First-principles data

formula  symmetry  system  functional  remark  result
Mo2OsB2  Pnnm  r2SCAN structure, axes c < a < b  r2SCAN + Boltzmann transport with a constant relaxation time  this method missed its lab check on Hall coefficients for a constant mean free path  ordinary Hall coefficient R0 at 295 K in a weak field parallel to a (negative for electron-like carriers) -1.99 ×10⁻¹⁰ m³/C; normal Hall coefficient at 295 K (low field along b, negative for n-type conduction) -0.693 ×10⁻¹⁰ m³/C; weak-field ordinary Hall constant at 295 K for a c-axis field (positive if hole-like) 1.51 ×10⁻¹⁰ m³/C; orientation-averaged normal Hall coefficient at 295 K (low field, negative for n-type conduction) -0.391 ×10⁻¹⁰ m³/C
O-site F dopant in amorphous InGaZnO (In/Ga/Zn = 5/1/6)  -  at an O site originally bonded to Zn at 1.90 Å, Zn at 1.93 Å, In at 2.09 Å  HISS  a learned potential made the glass; not checked against measurements; one site in one model; the ion has left its site, so it's more like an interstitial near a neutral vacancy; includes a lasting rearrangement of the glass  transition level ε(1+/1-) measured down from the CBM -0.74 eV
free pair of neutral lithium and iron atoms  -  lowest electronic state found, relative to the separate atoms  scalar-relativistic Hartree-Fock  not checked against measurements  energy relative to the separated atoms at R = 0.7 Å 67.85 eV; energy relative to the separated atoms at R = 0.8 Å 42.27 eV; energy relative to the separated atoms at R = 0.9 Å 26.88 eV; energy relative to the separated atoms at R = 1 Å 17.69 eV; energy relative to the separated atoms at R = 1.1 Å 12.25 eV; energy relative to the separated atoms at R = 1.2 Å 8.971 eV
Si2ON2  Cmc21  Al_i  G0W0 from r2SCAN + r2SCAN relaxation energies  a lower state may be missing; an unsure finite-size correction; the host's gap may be too narrow; the carriers probably lie mostly on the host's atoms; not converged with the cell's size; not checked against measurements  transition level ε(2-/3-) measured from the VBM 6.50 eV
α-cristobalite SiO2(101) with 4.9 single silanols per nm²  -  etch step (*O)2SiF2 + FNO(g) → (*O)SiF3 + *ONO (FNO breaking the Si-O back bond; once the site has reacted with 1 HF), 1.63 nm² cell  transition-state theory on HSE06-D3(BJ)//r2SCAN+rVV10 with a CCSD(T) cluster correction  r2SCAN+rVV10 missed its lab check on barriers; a lower path may exist  log10 of the reaction rate per free site in s⁻¹ from the gas phase at 1 Torr and 25 °C -4.2; log10 of the reaction rate per free site in s⁻¹ from the gas phase at 1 Torr and 250 °C -1.9; log10 of the reaction rate per free site in s⁻¹ from the gas phase at 1 Torr and 600 °C -0.5; log10 of the rate constant in s⁻¹ for reaction from the adsorbed state at 25 °C -0.4; log10 of the rate constant in s⁻¹ for reaction from the adsorbed state at 250 °C 4.7; log10 of the rate constant in s⁻¹ for reaction from the adsorbed state at 600 °C 7.4
•N≡Ga3 center near the interface of Al2O3 on Al0.25Ga0.75N(0001)  -  1.0 Å into the Al0.25Ga0.75N from interface 2, the N face, (000-1), of Al0.25Ga0.75N against Al2O3, total charge 0, reaction: N-H + H′2 → N-H′ + HH′  HISS + transition-state theory with a kT/h prefactor  one path at one site in one model; more than one step, with one saddle converged; not checked against measurements  log10(k_forward [s⁻¹]), ZPE included, at 125 °C -13.1; log10(k_forward [s⁻¹]), ZPE included, at 400 °C -2.2; log10(k_reverse [s⁻¹]) at 125 °C, incl. ZPE -13.1; log10(k_reverse [s⁻¹]) at 400 °C, incl. ZPE -2.2
gaseous BH(OMe)  -  name: hydrido(methoxo)boron  binary-encounter-Bethe (BEB) theory on Hartree-Fock orbitals with an ωB97M-V threshold  not checked against measurements  peak electron-impact TICS 6.46 Å²; electron energy at the ionization cross section maximum 78 eV
amorphous InGaZnO4  -  Ga atom (neighbours O at 1.84, 1.85 and 1.87 Å; H at 1.59 Å; nearest metal Zn at 2.69 Å; 1.59 Å from the defect) at an O vacancy holding two H (charge 0; as two H on metals; the missing O was bonded to 1 In, 1 Ga and 1 Zn; nearest metals Ga at 1.9 Å, Zn at 2.3 Å, In at 2.5 Å, Ga at 2.8 Å and Ga at 3.1 Å)  LAK on r2SCAN geometries  such values missed their lab check; a learned potential made the glass; includes a lasting rearrangement of the glass  C_Q(⁷¹Ga) -14.1 MHz; ηQ 0.69
O2 on P's site in free-standing monolayer phosphorene  -  -  DFT-HSE06  -  charge state with the lowest formation energy at midgap EF 0.00 e; stable charge state, max. 0.00 e; most negative thermodynamically stable charge -1 e
SiO(ads) on RuAl(100) with Al termination  -  -  rev-vdW-DF2  this method missed its lab check  adsorption energy, with more negative values meaning stronger binding -2.51 eV; ΔEf (vs. H2O(g), SiH4(g), H2(g)) -1.21 eV
a-Al2O3 with 7.2 F/nm²  -  reaction Al(PMe3)* + PMe3(g) → Al(PMe3)2* at a top Al atom (originally bonded to 2 O and 2 F), 1.11 nm² cell  rev-vdW-DF2//r2SCAN+rVV10  not checked against measurements; a state may be metastable; crowded by its periodic images; one patch of a glass that a learned potential made; the surface is metastable, as it has a lower form  ΔE_rxn for the ligand-uptake step -0.19 eV
otherwise H-terminated Si(110)  -  reaction GeH4(g) → GeH3* + H* (dissociative adsorption; GeH3 goes to the Si atom and H to the Ge atom) at two bonded surface atoms (bare Si and bare Ge), 1.25 nm² cell  transition-state theory on RPBE//r2SCAN+rVV10  r2SCAN+rVV10 missed its lab check on barriers; a lower path may exist; one fragment hasn't reached its own site  log10 of the reaction rate per free site in s⁻¹ from the gas at 1 Torr and 400 °C -3.2; log10 of the reaction rate per free site in s⁻¹ from the gas at 1 Torr and 600 °C -1.6; log10 of the reaction rate per free site in s⁻¹ from the gas at 1 Torr and 800 °C -0.6; log10 of the reaction rate per free site in s⁻¹ from the gas at 1 Torr and 1000 °C 0.1
reaction RhF2Cl(g) + e⁻ → RhFCl⁻(g) + F(g)  -  -  B2GP-PLYP-D3(BJ)//ωB97X-D3(BJ)  not checked against measurements  Eth (thermochemical, 0 K) -0.13 eV
the gas-phase dissociative ionization e⁻ + HfHF3 → HfHF2 + F⁺ + 2 e⁻  -  -  CCSD(T)//ωB97X-D3(BJ)  not checked against measurements  Eth (thermochemical, 0 K) 24.48 eV
asymmetric 43.2° grain boundary (5 -8 4)/(-10 -2 1) (Σ35) in fcc Al  -  -  DFT-r2SCAN  not checked against measurements; a lower structure may exist; sensitive to the k-points  specific grain boundary energy 0.76 J m⁻²
surface reaction Mo(NH3)Br(ads) → Mo(NH2)Br(ads) + H(ads) on the Mo/N-terminated (001) plane of β-Mo2N  -  -  optB88-vdW//rev-vdW-DF2  this method puts whole depositions too far uphill; the program warned about an electronic state  ΔEr (each adsorbed species calculated separately) -0.99 eV
diamond cubic Si  Fd-3m  As_i, charge +1, no free-carrier scattering, 1e20 defects/cm³  PBEsol (partly with r2SCAN force constants) + T-matrix and Boltzmann transport  the same calculation in r2SCAN missed its lab check on dopants that give free carriers; from a small supercell, whose images affect the defect strongly  drop in κ_lat at room temperature 59 %; Δ(1/κ) at room temperature 11 m K/kW
ZrO2 (polar orthorhombic Pca2₁) doped with Sc on 6.25% of the cation sublattice and charge-balanced by vacancies on 1.56% of O sites  -  (001) film at 0% biaxial strain, one quasi-random Zr30Sc2O63 cell, single domain, axis 1 the long one and 3 along the polarization as counted from fluorite  r2SCAN+rVV10  not checked against measurements  piezoelectric tensor element e33 -1.43 C/m²; piezoelectric tensor element e31 -1.36 C/m²; piezoelectric tensor element e32 -1.72 C/m²; piezoelectric tensor element e15 -0.20 C/m²; piezoelectric tensor element e24 0.71 C/m²
clean Ge(111)-2×2 with adatoms  -  neutral C atom on Ge's site, 1.66 nm² cell  r2SCAN+rVV10  -  mean length of the C atom's bonds to the host (in an adatom's place) 2.11 Å; mean length of the C atom's bonds to the host (in the top atomic layer (a site that bears an adatom)) 2.11 Å; mean length of the C atom's bonds to the host (in the top atomic layer (a threefold site)) 1.93 Å; average bond distance ⟨r⟩ to the surrounding host atoms for C in the second atomic plane 2.15 Å; ⟨d(C–host)⟩ for C in atomic layer 3 2.06 Å; mean C-host bond distance (C in the 6th atomic layer) 2.09 Å
gas-phase ligand exchange IrCp(CO)2 + Al(CH3)3 → Ir(CH3)(CO)2 + Al(CH3)2Cp  -  -  CCSD(T)//ωB97X-D3(BJ)  not checked against measurements  H(products) − H(reactants) at 298 K 184.8 kJ/mol
Au  Fm-3m  Pt migration by the vacancy mechanism, path: the lowest for long-range travel, on Au's site, paired with a vacancy of Au  RPBE  -  activation barrier for hopping 1.01 eV
the reaction MoOBr4* → MoBr4* + O* on Mo(321)  -  -  rev-vdW-DF2  this method missed its lab check; only an estimate, as no saddle converged; further bonds break past the saddle  ETS − EIS, with the adsorbed reactant as initial state 0.26 eV; transition-state energy relative to the gas-phase reactant -6.33 eV
gas-phase reaction SiI3N(C(CH3)(NCH3))(CH3) → CH3NC(CH3)NCH2 + SiHI3  -  -  ωB97M(2)//PBE0-D3(BJ)  not checked against measurements  298 K enthalpy of reaction 217.1 kJ/mol
Si substituting for Mo at the (103)[010] symmetric tilt grain boundary in C11b MoSi2  -  one antisite atom per 0.99 nm²  DFT-r2SCAN  not checked against measurements  Rice-Wang change in reversible work of separation per antisite atom (negative if embrittling), antisite atom at its energetically preferred site on either cleaved surface -3.40 eV; work-of-separation change per unit area with the antisite atom at its lowest-energy site on either fracture surface -0.55 J m⁻²; ΔE_seg^s, bulk MoSi2 substitutional site → most stable site on either fracture surface, antisite atom (negative if segregation is favored) -4.68 eV
bare TiN(100)  -  inhibitor layer of imidazole (bound by imidazole → C3H3N2* + ½ H2), 1.78 nm² cell  rev-vdW-DF2//r2SCAN+rVV10  r2SCAN+rVV10 missed its lab check on layers' densities and losses  incremental reaction energy per molecule from 3.9 to 4.5 molecules per nm² 0.06 eV
gaseous RhS2  -  name: rhodium disulfide  PBE0-D3(BJ)//ωB97X-D3(BJ)  the doublet is spin-contaminated, so the true gap may differ much; a ground state's spin is unsure; a species has a lower, rearranged form  electronic energy difference E(doublet) − E(quartet) 0.04 eV
wurtzite Ga0.75Sc0.25N alloyed with Lu at 12.5% of the cation sites  -  stress-free, one quasi-random Ga30Sc12Lu6N48 cell  DFT (LDA)  not checked against measurements  a 3.317 Å; lattice constant c 5.122 Å
wurtzite AlN  P63mc  interstitial Al, charge -1  DFT-r2SCAN  -  Bader effective charge of an individual Al atom at a distance of 0.0 Å from the defect center -0.24 e; Bader effective charge of an individual N atom at a distance of 1.8 Å from the defect center -2.56 e; Bader effective charge of an individual Al atom at a distance of 2.2 Å from the defect center 2.28 e; mean Bader charge per atom for 2 N atoms lying 2.5 Å from the defect center -2.39 e; mean Bader charge per atom for 2 Al atoms lying 2.5 Å from the defect center 2.38 e; mean Bader charge per atom for 2 Al atoms lying 2.6 Å from the defect center 2.37 e
ScNi  Pm-3m  -  r2SCAN + Boltzmann transport with electron-phonon scattering  this method missed its lab check on Hall coefficients for a constant mean free path  normal Hall coefficient at 295 K (low field, negative for n-type conduction) -0.199 ×10⁻¹⁰ m³/C; lattice-scattering-limited Hall mobility at 295 K 2.4 cm²/Vs
Mo((CH3)3CN)(N(CH3)2)2 adsorbed on Si-terminated Mo3Si(110)  -  -  rev-vdW-DF2  this method missed its lab check  E_f (vs. Mo(s), CH4(g), NH3(g), H2(g)) 4.82 eV
one Ag atom on free-standing pristine monolayer 1T-TiS2  -  where it lands, in a periodic sheet of 48 atoms  r2SCAN+rVV10  -  work function of the atom-bearing side 5.16 eV
polar o-phase (Pca21) ZrO2 containing uncompensated O vacancies at a site concentration of 3.12%  -  (001) film at 0% biaxial strain, Zr32O62 cell  r2SCAN+rVV10  -  effective number of nearest neighbors of Zr 6.5; mean bond distance of Zr to its bonded neighbours 2.144 Å; effective number of nearest neighbors of O 3.4; mean bond distance of O to its bonded neighbours 2.143 Å